At the r²SCAN+rVV10 level, the band of the rock of CH3 bonded to N (the higher in wavenumber of 2 such; 3 modes per cell) at the reacting site after the step Hf-O-H* + Zr(NMe2)4 → Hf-O-Zr(NMe2)3* + HNMe2 (earlier: HfCl4 binds at O-H and loses Cl as HCl, then H2O replaces the grafted group's Cl with OH, releasing HCl (three times)) on OH-terminated α-cristobalite SiO2(101) with 4.9 single Si-OH groups per nm² (1.6 nm² cell) (remark: such values missed their lab check in r2SCAN+rVV10; the product may have lower forms) shows a harmonic wavenumber (intensity-weighted mean) of 1275 cm-1.